DFT results

[HSE] monoclinic Ca₂Ir₂InSn₃ in Cm, #8 (remark: doubtful: it includes the strain energy of another functional's geometry): formation energy = -0.63 eV/atom
[GGA-PBEsol] tetragonal AgZn₂Ga in P4/mmm, #123, Al_Zn, sublattice concentration 1/16 (remark: doubtful: the k-mesh, or the interpolation on it, may be too coarse): density of states within about 0.4 eV of the Fermi level = 0.273 states/eV per atom
[r²SCAN+rVV10] rhombohedral In₃Ga₂AlN₆ in R3, #146, Si_Ga (site 1 of 2), sublattice concentration 1/4: calculated widest gap near the Fermi level = 0.727 eV, calculated gap between filled and empty levels = 0.000 eV
[r²SCAN+rVV10] pyrochlore Y₂V₂O₇, Mg_V, sublattice concentration 1/8: density of states within about 0.4 eV of the Fermi level = 0.191 states/eV per atom, spin polarisation near the Fermi level = 99.78 %, net spin moment of the cell = 5 μB, largest spin moment on one atom = 0.826 μB
[HSE12s] rhombohedral ScHfN₂(112̄0) surface in R3̄m, #166, 6.3 Å thick film (remark: doubtful: it includes the strain energy of another functional's geometry): surface energy = 3.22 J/m2
[OFR2] PtPd3 in P-6m2: density of states within about 0.4 eV of the Fermi level = 1.724 states/eV per atom
[GGA-PBEsol] rhombohedral Sc₄Ni₂ZnGa in R3̄m, #166: density of states within about 0.4 eV of the Fermi level = 0.742 states/eV per atom
[HSE03] Zr₃TiS₄Se₄, nanosheet: calculated band gap = 0.72 eV
[HSE] ScHfZn₂, (110) surface slab, thickness of about 9 Å, with substitution of the outermost Hf by Ag: calculated band gap = 0.00 eV
[PET-OMat-S (machine-learned potential)] cubic Cs₂MnI₆ in Fm3̄m, #225: volume = 44.7 Å³/atom
[HLE17] monoclinic Sb₆S₄Se₂Te₃ in Cm, #8, nanosheet, 1 layer thick: electron effective mass = 0.18 m_e
[optB88-vdW] orthorhombic Ta₂O₅ in Cmmm, #65, Ce_Ta, sublattice concentration 1/12 (remark: doubtful: it includes the strain energy of another functional's geometry): substitution energy = 1.80 eV
[r²SCAN] monoclinic CsPdTe in C2/m, #12: volume = 36.8 Å³/atom
[HSE] monoclinic Cu₃In₂GaSe₆ in C2, #5, Cd_Cu (site 2 of 4), sublattice concentration 1/6: calculated widest gap near the Fermi level = 0.648 eV, calculated gap between filled and empty levels = 0.000 eV
[HSE] monoclinic VMo₄(100) surface in C2/m, #12, 18.9 Å thick film (remark: doubtful: it includes the strain energy of another functional's geometry): surface energy = 3.19 J/m2
[GGA-PBEsol] Sr2Zn4AlGe3 in P-4m2, neutral Zn vacancy (site 3 of 3), 30-atom cell, from the pure elements: formation energy = 0.73 eV
[GGA-PBEsol] trigonal In₂BNP₂ in P3m1, #156, N_P⁰ (4-fold site), 24 atoms per supercell: mean outward shift of the defect site's first shell of neighbours = -0.251 Å, largest shift of a host atom = 0.350 Å
[HSE12] Ta2Se3 in P21/m, (010) surface, 6.7 Å film: density of states within about 0.2 eV of the Fermi level = 0.160 states/eV per atom
[GGA-PBEsol] orthorhombic YTaO₄ in Pmn2₁, #31: lowest optical phonon at the zone centre (negative if imaginary) = 64.79 cm⁻¹
[HSE06+D3(BJ)] trigonal Hf₂Sn₂S₃Se₅ in P3m1, #156, Se_Sn⁰ (next to 6 Se), 36-atom supercell, elemental reference states (remark: doubtful: it includes the strain energy of another functional's geometry): formation energy = 2.13 eV
[GGA-PBEsol] orthorhombic TiCoNi₂Al₂(010) surface in Cmmm, #65, 18.6 Å thick film: density of states within about 0.2 eV of the Fermi level = 0.504 states/eV per atom
[r²SCAN] orthorhombic Si₃CGe₂ in C222₁, #20, B_C, sublattice concentration 1/4: substitution energy = 0.05 eV
[r²SCAN] tetragonal La₂Ni₂GeSi in P4mm, #99, Ge_Si⁰, 24 atoms per supercell: density of states within about 0.4 eV of the Fermi level = 0.730 states/eV per atom
[GGA-PBEsol] trigonal EuCd₂Sb₂(0001) surface in P3̄m1, #164, 14.9 Å thick film: work function = 3.79 eV